LMBJ gives RhRb3H6 (space group Fm-3m, no. 225) a mean electron mass of 0.73 electron masses.

N12-SX gives AgCs3H4 (space group Imm2, no. 44) a calculated smallest direct gap of 2.991 eV.

TASK predicts that C2H8N2 (space group P21/c) (at 4 GPa) has a mean electron mass of 0.60 electron masses.

r²SCANh predicts that BeRb4AsP (space group R3m, no. 160) (at the lattice parameters of Cs4BeAsP) has a calculated smallest direct gap of 1.389 eV.

PBEsol predicts that SnMg7 (space group Fm-3m, no. 225) (+3% (001) biaxial strain) has a volume of 23.0 Å³ per atom.

OFR2 gives Cu2Ni5V (space group I4/mmm, no. 139) (biaxially strained by +2.4% in the (001) plane, cell otherwise fixed) a density of states within about 0.2 eV of the Fermi level of 0.753 states/eV per atom.

vdW-DF-cx predicts that Ag8Pd (space group P-3m1) has a density of states within about 0.2 eV of the Fermi level of 0.301 states/eV per atom.

PBEsol gives Mg2ScTaO6 (space group R3) a mean electron mass of 1.72 electron masses.